Calculated properties

## polar o-phase (Pca21) Hf₀.₅Zr₀.₅O₂ (011) film with 8 layers of metal ions and vacuum on both sides, polar axis along c, alternating Hf and Zr planes, 2 H₂O adsorbed on each surface and 1 H⁺ transferred from the positive to the negative surface per 37 Å² cell
r2SCAN+rVV10 results
remark: not checked against measurements
relative change in interlayer spacing from the bulk value for cation layers 1 and 2 (layer 1 at the positive face of the polarisation): -6.7 %
relative change in interlayer spacing from the bulk value for cation layers 2 and 3 (layer 1 at the positive face of the polarisation): 3.3 %
relative change in interlayer spacing from the bulk value for cation layers 3 and 4 (layer 1 at the positive face of the polarisation): -0.8 %
relative change in interlayer spacing from the bulk value for cation layers 4 and 5 (layer 1 at the positive face of the polarisation): 0.4 %
relative change in interlayer spacing from the bulk value for cation layers 5 and 6 (layer 1 at the positive face of the polarisation): -0.2 %
relative change in interlayer spacing from the bulk value for cation layers 6 and 7 (layer 1 at the positive face of the polarisation): 0.8 %

## α-cristobalite SiO₂(101) surface with 4.9 OCH₃ groups per nm², surface Si atom (bonded to 4 O; 2.8 Å below the surface's top heavy atom; one of 4 alike)
PBEsol ΔSCF on r2SCAN+rVV10 geometries results
remark: its lab check passed, but had no case like this
Si 2p3/2 binding energy (referenced to the vacuum level, calibrated to one measured line): 107.25 eV
ΔBE(Si 2p3/2) vs. the substrate peak: -0.14 eV

## the gas-phase dissociative ionization e⁻ + Ru(allyl)(CO)3 → Ru(CO)3⁺ + allyl + 2 e⁻
B2GP-PLYP-D3(BJ)//ωB97X-D3(BJ) results
remark: not checked against measurements
minimum energy thermochemically required for the reaction at 0 K: 10.46 eV

## bare non-crystalline InGaZnO₄, surface Zn atom (bonded to 4 O; 1.6 Å below the adsorbate-free surface's top heavy atom) beside the adsorbed product of the step Ta(NMe2)5 → Ta(NMe2)4* + NMe2*, adsorbate coverage of 0.86 per nm²
r2SCAN on r2SCAN+rVV10 geometries results
remark: one small patch, and a learned potential made the glass; the product may have lower forms
ground-state q_Bader(Zn): 1.32 e
atoms-in-molecules (AIM) charge on Zn with the core vacancy present and its charge counted: 1.91 e

## Cu [Fm-3m], free-standing 2.32 nm thick (100) film, 13 atomic layers, 300 K, current along [001]
DFT (r2SCAN) results
remark: not checked against measurements
width-normalised Sharvin conductance G_Sh/W: 31.4 G₀/nm
ballistic conductance per unit cross-sectional area: 1.05 ×10¹⁵ S/m²
ballistic conductance per area normalized to the bulk value: 0.946
conductivity ratio σ/σ_bulk assuming equal, constant relaxation times: 0.914

## free-standing α-PbO₂-type (Pbcn) TiO₂(110) slab with 2 cation layers, indices based on a 4.5 × 5.5 × 4.9 Å unit cell, bare surfaces
LDA on r2SCAN+rVV10 geometries results
remark: not checked against measurements
specific surface energy (mean of both faces): 1.04 J m-2
magnitude of the vacuum-level step across the film: 0.00 eV

## Si dangling bond with two N and one O back bonds near the Si(001)/Si₂N₂O interface, 3.4 Å into the amorphous Si2N2O from interface 2, total charge 0, reaction: Si• + H2O → Si-OH + H
r2SCAN+rVV10 results
remark: one path at one site in one model; the bonds that change differ from those named; the released atom ends up bonded, not free; not checked against measurements
apparent reaction barrier measured from the isolated neutral dangling bond and gaseous H₂O: 0.97 eV
E_FS − E(DB⁰) − E(H₂O, gas): -0.81 eV

## amorphous multicomponent oxide with In, Ga and Zn cations in a mole ratio of 1:1:2, Ga atom (neighbours O at 1.85, 1.86 and 1.86 Å; H at 1.58 Å; nearest metal Zn at 2.89 Å; 1.58 Å from the defect) at interstitial H (charge -1; as H on metal; nearest metals Ga at 1.6 Å, Zn at 2.1 Å, Zn at 3.0 Å, In at 3.2 Å and Zn at 3.3 Å)
LAK on r2SCAN geometries results
remark: such values missed their lab check; a learned potential made the glass; usually not the lowest form at this charge; includes a lasting rearrangement of the glass
nuclear quadrupole coupling constant C_Q of ⁷¹Ga: -16.0 MHz
EFG asymmetry parameter η: 0.32

## gaseous RuH2, name: ruthenium dihydride
ωB97M-V//ωB97X-D3(BJ) results
Ru 4d contribution to the orbital from which the electron is removed in vertical ionisation: 100 %
root-mean-square radius of the orbital emptied on vertical ionisation: 1.0 angstrom

## monoclinic ZrO₂, migration of the W interstitial, path: the lowest for long-range travel along one line, charge +2
hybrid DFT (HSE06) results
remark: not checked against measurements
migration barrier E_m: 3.20 eV

## beta-Ga₂O₃, C on the O site, O site in a shell of 3 Ga, mean radius 1.87 Å, charge states 0 and -1 with net moments of 0 μB and 1 μB respectively
HISS results
remark: such values missed their lab check
vertical optical transition energy for electron ionization at q = -1: 2.86 eV

## amorphous HfAl2O5, reaction Al-O + H2O → Al-OH + H-O of one molecule with one Al-O bond, at one 1.73 Å bond picked for a low transition state and for a low product, with the attacked Al bonded to 4 O, and the leaving O to 3 Al at angles of 116° and 125° to the bond
r2SCAN on r2SCAN+rVV10 geometries results
remark: not checked against measurements; a learned potential made the glass; the search is unsure in glasses with a metal
energy of the pre-reaction complex relative to the gas-phase molecule and the bare glass: 0.25 eV

## an intermediate of the gas-phase ligand exchange IrCl3 + Al(CH3)3 → Ir(CH3)Cl2 + Al(CH3)2Cl, triplet, with both the old and the new bonds, off the path
PW6B95-D3(BJ)//ωB97X-D3(BJ) results
remark: not checked against measurements; strong spin-orbit coupling is left out
enthalpy at 298 K with respect to the infinitely separated reactants: -177.4 kJ mol⁻¹

## WC-type TaN, migration of the H interstitial, path: the lowest for long-range travel along one line
DFT (PBEsol) results
remark: not checked against measurements
ΔP_min, lowest principal value of the transition-state elastic dipole tensor less the orientational average of the ground-state one (P > 0 for expansion): -6.3 eV
intermediate principal value of the saddle-point elastic dipole tensor relative to the orientation-averaged ground state (positive = expansive): -1.1 eV
max. principal value of the migration dipole tensor, transition state minus orientational average of the ground state (> 0 for expansion): 6.2 eV

## K at an Ti site in a-Ti₄₂C₁₇N₄₁, site-averaged
DFT (r2SCAN) results
remark: not checked against measurements; a learned potential made the glass; some hops differ from the host atom's; only 2 sites gave a value; sites were chosen for an easy hop of the host's atom
attractive interaction energy with a neighbouring Ti vacancy (negative if repulsive): 1.46 eV

## Al₀.₂₅Ga₀.₇₅N/Si₃N₄ heterostructure formed on the polar surfaces of Al₀.₂₅Ga₀.₇₅N, N atom (bonded to 1 H at 1.02 Å and 2 Si at 1.69 to 1.80 Å; 5.2 Å into the amorphous Si3N4 from the interface at the metal face (0001) of Al0.25Ga0.75N) in a stack
PBEsol ΔSCF on HSE06 geometries results
remark: atoms' shifts narrowly missed their lab check; one small model of the interface; includes this model's interface dipole
N 1s CLS vs. mean BE inside Al₀.₂₅Ga₀.₇₅N: 0.19 eV
N 1s BE shift due to initial-state effects, relative to the average BE inside the Al₀.₂₅Ga₀.₇₅N: -0.60 eV
final-state part of the N 1s CLS (vs. Al₀.₂₅Ga₀.₇₅N interior mean): 0.79 eV

## Ti5Si3 [P63/mcm], Ti on Si's site
RPBE + dilute-defect thermodynamics results
remark: not checked against measurements
effective formation energy at 300 °C in the stoichiometric crystal: 1.46 eV
E_f^eff (300 °C, 0.2 at.% excess Si): 3.81 eV
E_f^eff (300 °C, 0.2 at.% excess Ti): 0.00 eV

## surface dissociation step Al(C₂H₅)₃F* + * → Al(C₂H₅)₃* + F* on Al/Rh-terminated RhAl(110)
harmonic transition-state theory on optB88-vdW//rev-vdW-DF2 results
remark: the same calculation in rev-vdW-DF2 missed its lab check on barriers
log10 k_b (s⁻¹ per site, unit coverages) at 300 °C: 10.1

## 4H-SiC [P63mc], interstitial Ti, in the growth that favours it most, with chemical potentials relative to the elements of -1.51 eV for Ti
r2SCAN with HSE06 band edges results
remark: a lower state may be missing; an unsure finite-size correction; not checked against measurements
formation energy at the VBM for charge state +4: 2.79 eV
formation energy at the VBM for charge state +3: 3.25 eV

## bare Ru(0001) versus amorphous SiO2 with 4.1 OH per nm², initial uptake of tricarbonyl(trimethylenemethane)ruthenium after the inhibitor 1,2,4-triazole (100 Pa; a full layer wherever it stays), precursor at 10 Pa
transition-state theory on r2SCAN+rVV10 (no better than guessing on published processes) results
remark: this method missed its lab check on sticking probabilities; first steps on ideal surfaces, not a film's selectivity; one patch of a glass that a learned potential made; the reference surface relaxed to a lower form; the slab has a lower form; this approach missed its lab check on selectivity; uptake on Ru(0001) may be too high
log10 of the uptake selectivity for Ru(0001) over SiO₂ (ratio of rates) at 150 °C: 1.5

## β-Si₃N₄(0001) with surface densities of 6.0 nm⁻² for NH₂ and 6.0 nm⁻² for NH, band of the N-H stretch of weakly hydrogen-bonded NH bonded to two Si (2 modes per cell) at the reacting site before the step Mo(CO)6 → Mo(CO)5* + CO, cell covering 1.5 square nanometres
DFT (PBEsol) results
remark: not checked against measurements
surface-normal component of the infrared intensity per cell: 37 km/mol

## SiHF* → SiH* + F* on Rh(111)
harmonic transition-state theory on RPBE//rev-vdW-DF2 results
base-10 logarithm of the forward reaction rate constant in s⁻¹ at 200 °C: -0.6
base-10 logarithm of the forward reaction rate constant in s⁻¹ at 300 °C: 1.7
base-10 logarithm of the forward reaction rate constant in s⁻¹ at 400 °C: 3.3
log10 k_b (s⁻¹ per site, unit coverages) at 300 °C: 12.0

## one Ga adatom on freestanding monolayer h-BN with a ring vacancy of six atoms
r2SCAN+rVV10 results
remark: not checked against measurements; the atom falls into the opening, which then holds it; leaving the opening costs more
out-of-plane migration barrier through the layer from the landing site: 0.00 eV

## gaseous La(NH2)⁻, doublet, anion of: amidolanthanum
ωB97X-D3(BJ) results
La–N separation: 2.307 angstrom

## isolated neutral Ar–Ru atom pair, putative electronic ground state
scalar-relativistic r2SCAN results
splitting between the two lowest-energy electron configurations found (R = 0.25 Å): 0.80 eV
splitting between the two lowest-energy electron configurations found (R = 0.3 Å): 0.08 eV
splitting between the two lowest-energy electron configurations found (R = 0.35 Å): 0.18 eV
splitting between the two lowest-energy electron configurations found (R = 0.4 Å): 0.03 eV
splitting between the two lowest-energy electron configurations found (R = 0.9 Å): 0.94 eV
splitting between the two lowest-energy electron configurations found (R = 1 Å): 0.07 eV

## Pt [Fm-3m], H adatom on the (111) surface, H* on the hcp site in the middle of the terrace (CN = 3 to terrace Pt), one adsorbate per 8.3 Å step length, non-reconstructed (332) vicinal slab, 12.8 Å terraces, close-packed B-step with a triangular microfacet
DFT (PBEsol) results
z − z(unrelaxed terrace): 0.98 angstrom
closest H-Pt contact: 1.84 angstrom

## reaction Pd(CO)₂(g) + e⁻ → Pd(CO)⁺(g) + CO(g) + 2e⁻
r2SCAN-D4//ωB97X-D3(BJ) results
remark: not checked against measurements
minimum energy thermochemically required for the reaction at 0 K: 10.43 eV

## InF3(01-12), ligand transfer F* + GeCl4 → Cl* + GeFCl3, which hands Cl to a top In atom (originally bonded to 6 F), 1.17 nm² cell
transition-state theory on HSE06-D3(BJ)//r2SCAN+rVV10 results
remark: r2SCAN+rVV10 missed its lab check on barriers
log10(rate/s⁻¹) per free site, from the gas at 1 Torr and 150 °C: 3.1
log10(rate/s⁻¹) per free site, from the gas at 1 Torr and 250 °C: 2.7
log10(rate/s⁻¹) per free site, from the gas at 1 Torr and 350 °C: 2.5
log10 of the rate coefficient in s⁻¹ for crossing the activation barrier from the adsorbed state, 150 °C: 10.8
log10 of the rate coefficient in s⁻¹ for crossing the activation barrier from the adsorbed state, 250 °C: 11.2
log10 of the rate coefficient in s⁻¹ for crossing the activation barrier from the adsorbed state, 350 °C: 11.5

## gaseous Zn(NCO)2, name: bis(isocyanato)zinc
ωB97M-V//ωB97X-D3(BJ) results
Zn 4s weight in the excess-electron MO of the relaxed anion: 60 %
N 2p weight in the excess-electron MO of the relaxed anion: 8 %
N 2s weight in the excess-electron MO of the relaxed anion: 7 %
excess-electron orbital weight outside the occupied free-atom shells (relaxed anion): 20 %
excess-electron orbital RMS radius (optimised anion): 2.0 angstrom

## a-HfO₂ with an areal fluorine density of 6.7×10¹⁴ cm⁻², reaction Hf* + 4 F* + 3 CH4(g) → Hf vacancy + HfF(CH3)3(g) + 3 HF(g) at a top Hf atom (originally bonded to 5 F and 1 O), simulation cell with a 1.19 nm² cross-section parallel to the surface
RPBE//r2SCAN+rVV10 results
remark: r2SCAN+rVV10 missed its lab check on which materials etch; one patch of a glass that a learned potential made; the surface is metastable, as it has a lower form
net reaction energy per atom removed: 8.53 eV

## LaCl₂⁺ formation via neutral loss of SH from LaCl₂(SH)⁺ in the gas phase
ωB97M-V//ωB97X-D3(BJ) results
remark: not checked against measurements
energy change on dissociation at 0 K: 0.96 eV

## the reaction SiHI2* → SiHI* + I* on Si-terminated C54-TiSi2(111)
rev-vdW-DF2 results
iodine-silicon distance in the activated complex (bond being broken): 3.30 angstrom
ν‡ (magnitude of the imaginary frequency, fixed slab): 19 cm-1
net Bader charge of the adsorbate at the transition state: -0.52 e
zero-point energy contribution to the forward activation barrier: -0.01 eV